DFT results

C18H15ClN4O2 (space group P-1, no. 2) by r2SCAN+rVV10 => conduction-band effective mass 3.20 m_e
K4Y3PuSe8 (space group R-3m, no. 166) by r2SCAN+rVV10 => conduction-band effective mass 9.20 m_e
Sr2PtO4 (space group Pbam, no. 55) by r2SCAN => conduction-band effective mass 1.80 m_e
C8H10Br2MnN4O2 (space group C2/c, no. 15) by r2SCAN+rVV10 => conduction-band effective mass 8.40 m_e
La7GdO12 (space group I212121, no. 24) by r2SCAN => conduction-band effective mass 0.73 m_e
In3Ga2F9 (space group R-3c) by r2SCAN => conduction-band effective mass 0.54 m_e
SrB12H12 (space group P31c) by r2SCAN => conduction-band effective mass 1.50 m_e
Pb3Pa2Se8 (space group C2/m) by r2SCAN+rVV10 => conduction-band effective mass 4.70 m_e
RbPuCl5 (space group C2/c) by r2SCAN+rVV10 => conduction-band effective mass 23.00 m_e
AgHg2InTe4 (space group I-42m) by HSE06 + spin-orbit coupling => conduction-band effective mass 0.04 m_e
KBiMgBr6 (space group P312, no. 149) by r2SCAN+rVV10 => conduction-band effective mass 1.20 m_e
Li2C2O2N8·4H2O (space group P-1) by r2SCAN+rVV10 => conduction-band effective mass 5.20 m_e
LiBaPrO3 (space group P21/m, no. 11) by r2SCAN => conduction-band effective mass 0.64 m_e
Pu2O2S (space group P-3m1, no. 164) by r2SCAN => conduction-band effective mass 3.90 m_e
K4AuI3 (space group Cmmm, no. 65) by r2SCAN+rVV10 => conduction-band effective mass 0.64 m_e
Mg4NiO4(OH)2 (space group P-3m1, no. 164) by r2SCAN+U+rVV10 => conduction-band effective mass 4.00 m_e
C13H19ClO4 (space group P21, no. 4) by r2SCAN+rVV10 => conduction-band effective mass 4.50 m_e
CsRbFeF6 (space group I-4m2, no. 119) by r2SCAN+U => conduction-band effective mass 4.70 m_e
LiCuNpS3 (space group Cmcm, no. 63) by r2SCAN => conduction-band effective mass 7.40 m_e
BaAg2RuCl8 (space group P-1) by r2SCAN+rVV10 => conduction-band effective mass 4.40 m_e
La6Ge2RuS14 (space group P3, no. 143) by r2SCAN => conduction-band effective mass 1.50 m_e
Mg(H2PO4)2·2H2O (space group P21/c, no. 14) by r2SCAN+rVV10 => conduction-band effective mass 0.50 m_e
HfSnTe4 (space group Cmc21) by r2SCAN+rVV10 => conduction-band effective mass 0.45 m_e
Rb3K3Bi2 (space group P3m1, no. 156) by r2SCAN+rVV10 => conduction-band effective mass 0.11 m_e
Sr3VBr8 (space group C222, no. 21) by r2SCAN+U+rVV10 => conduction-band effective mass 3.30 m_e
RaH2Cl4 (space group Fddd) by r2SCAN+rVV10 => conduction-band effective mass 0.49 m_e
C6H7BrO3 (space group P212121) by r2SCAN+rVV10 => conduction-band effective mass 2.50 m_e
La2Cr3O12 (space group Fddd, no. 70) by r2SCAN => conduction-band effective mass 1.60 m_e
Al4CON2 (space group I-42m, no. 121) by r2SCAN => conduction-band effective mass 0.42 m_e
C18H24N4O8S2 (space group P-1, no. 2) by r2SCAN+rVV10 => conduction-band effective mass 40.00 m_e
Rb2PoTe3O12 (space group R-3m) by r2SCAN => conduction-band effective mass 0.81 m_e
Ge2VO6 (space group P21/c, no. 14) by r2SCAN+U => conduction-band effective mass 4.40 m_e